Simulation summary

compound, space group, system, method, remark, result
PbGe2Cl6, "C2/m, No. 12", -, r2SCAN+rVV10, -, calculated Eg (direct) 3.050 eV
Pd3TeSe5, "R3, No. 146", -, LAK, doubtful: it includes the strain energy of another functional's geometry, E_f -0.16 eV/atom
Ni3Pt3Ti2, "Pmmm, No. 47", -, PET-OMat-S (machine-learned potential), -, bulk elastic modulus 211 GPa
InPd2Pt3, "Fddd, No. 70", under 5 GPa pressure, MACE-MPA-0 (machine-learned potential), -, cell volume per atom 15.8 Å^3/atom
CuW2Ta, "Fm-3m, No. 225", -, PET-MAD-S 1.6 (machine-learned potential), -, E_f 0.47 eV/atom
Cu3P, "Pm-3m, No. 221", -, HISS, doubtful: the cell is unstable against strain in DFT, elastic constant C11 164.2 GPa; elastic constant C12 9.92 GPa; elastic constant C44 -0.82 GPa
CaPAsO6, "P312, No. 149", -, revTPSS, -, cell volume per atom 11.0 Å^3/atom
Pt4Ti2HfSb4, "Aem2, No. 39", -, r²SCAN, -, ΔE vs. I-42m order -2.859 meV atom⁻¹
BiSc3N, "Pm-3m, No. 221", -, rev-vdW-DF2, -, Voigt-Reuss-Hill Poisson ratio ν_VRH 0.321; vL (polycrystal) 4.901 km s⁻¹; isotropic aggregate VS 2.518 km s⁻¹; Debye temperature from elastic wave velocities 319.5 K
Zr4N2O5, "I4cm, No. 108", ε_biax = -2% in the (110) plane, r²SCAN, -, unit-cell parameter a 10.20 Å; lattice constant c 9.888 Å; volumetric mass density 6.115 g/cm^3; average nearest-neighbor distance 2.138 Å; shortest bond length from O to its first coordination sphere 2.119 Å; maximum distance from O to its first-shell neighbors 2.327 Å
C8H20AsLiO4, "C2/c, No. 15", under 6 GPa pressure, r2SCAN+rVV10, -, total magnetic moment per atom 0.06 μB per atom
ZnNiCo2Zr4, "R-3m, No. 166", -, mBEEF, doubtful: it includes the strain energy of another functional's geometry, E_f -0.27 eV/atom